DFT results

crystal & space group & system & functional & remark & result \\
\hline
ordered Ge$_{0.5}$Si$_{0.5}$O$_{2}$ & P$\bar{4}$2$_{1}$m & +2.4% biaxial strain in the (100) plane, other dimensions held & PBEsol & doubtful & energy difference ΔE with respect to the unstrained lattice 19.54 meV/atom \\
ordered Mg$_{0.5}$Zn$_{0.5}$O & Pmn2$_{1}$ & +3% uniaxial strain along [010] & PBE & - & energy difference ΔE with respect to the unstrained lattice 2.486 meV/atom; σ (uniaxial, tension positive) 2.260 GPa \\
Rb$_{2}$Ca$_{2}$AsSb & P4mm & +1.5% biaxial strain in the (001) plane, other dimensions held & MACE-MPA-0 (machine-learned potential) & - & energy difference ΔE with respect to the unstrained lattice 2.539 meV/atom; mean biaxial stress (tension positive) 0.696 GPa \\
Hf4AlN3 & P63/mmc & -0.5% biaxial strain in the (0001) plane & PET-OMAD-S (machine-learned potential) & - & energy difference ΔE with respect to the unstrained lattice 0.697 meV/atom; mean biaxial stress (tension positive) -1.691 GPa \\
Al$_{2}$SnO$_{5}$ & Cmcm & -0.8% biaxial strain in the (001) plane & PBEsol & - & energy difference ΔE with respect to the unstrained lattice 1.397 meV/atom; mean biaxial stress (tension positive) -2.434 GPa \\
InGaS2 & - & sheet, -0.5% biaxial strain in its plane & r2SCAN & - & energy difference ΔE with respect to the unstrained lattice 0.680 meV/atom; average in-plane stress (tensile positive) -0.507 N/m \\
LuAgZnP$_{2}$ & P3m1 & +2% uniaxial strain along [0001] & PBEsol & - & energy difference ΔE with respect to the unstrained lattice 2.577 meV/atom; σ (uniaxial, tension positive) 2.315 GPa \\
YSc2In2N5 & R3m & +1.5% uniaxial strain along [1-100] & PBE & - & energy difference ΔE with respect to the unstrained lattice 2.234 meV/atom; σ (uniaxial, tension positive) 3.985 GPa \\
In$_{2}$Ga$_{2}$AsSb$_{3}$ & Cm & +1% biaxial strain in the (001) plane & r2SCAN & - & energy difference ΔE with respect to the unstrained lattice 1.707 meV/atom; mean biaxial stress (tension positive) 0.857 GPa \\
MnFeCo$_{6}$ & P4/mmm & +1.6% biaxial strain in the (110) plane, other dimensions held & SevenNet-0 (machine-learned potential) & - & energy difference ΔE with respect to the unstrained lattice 5.958 meV/atom; mean biaxial stress (tension positive) 5.425 GPa \\
rhombohedral BaTiO3 & R3m & -3% biaxial strain in the (0001) plane & PBEsol & doubtful & energy difference ΔE with respect to the unstrained lattice 26.92 meV/atom \\
MnAu$_{2}$ & I4/mmm & +3% biaxial strain in the (001) plane, other dimensions held & MACE-MPA-0 (machine-learned potential) & - & energy difference ΔE with respect to the unstrained lattice 20.20 meV/atom; mean biaxial stress (tension positive) 5.882 GPa \\